Computed values

PBE run on Ga1 In1 Li2 O4 in P-6m2, No. 187 finished: direction-averaged hole mass m_h (harmonic mean) = 1.446 m_0
PET-OMat-S (machine-learned potential) run on Ga1 Ni2 Si1 Sr1 in I4mm, No. 107 finished: ΔH_f = -0.48 eV atom⁻¹
PBEsol run on Co1 Ru1 in R-3m, No. 166 finished: atomic volume = 11.9 A^3/atom
HSE06@PBE run on Ge1 Mg2 O2 Se2 in Cm, No. 8, uniaxial strain ∥ [010]: -4.5% finished: calculated minimum direct energy gap = 1.476 eV
MACE-MPA-0 (machine-learned potential) run on PbCaNb2O6 in P4/mmm finished: ΔH_f = -2.46 eV atom⁻¹
MS2 run on Bi1 Ga2 Se4 in P4/nnc, No. 126 finished: direction-averaged hole mass m_h (harmonic mean) = 0.870 m_0
PBE run on CrP in P63/mmc (remark: doubtful) finished: ΔH_f = -0.09 eV atom⁻¹; vs measured: CrP (Pnma): formation enthalpy -106.7 kJ/mol (298 K)
GFN1-xTB (tight binding) run on Al1 Ga3 N4 in P3m1, No. 156 finished: min. optical phonon freq. at Γ (imag. as negative) = 72.46 cm^-1
LDA run on Al2 As1 P1 in R3m, No. 160, biaxially strained by +2.25% in the (11-20) plane finished: calculated band-gap energy = 1.11 eV
SevenNet-l3i5+D3(BJ) (machine-learned potential) run on Ba1 Ce1 Na1 O6 Sb1 in F-43m, No. 216, uniaxial strain ∥ [111]: -0.5% finished: strain energy E_s = 0.038 meV per atom, applied uniaxial stress (σ > 0 for tension) = -0.355 GPa
PBE run on Hf2 N7 Zr5 in R-3m, No. 166 finished: ΔH_f = -1.76 eV atom⁻¹
PBEsol run on Hf3SiO8 in Pmm2 finished: electron band mass = 0.52 m_0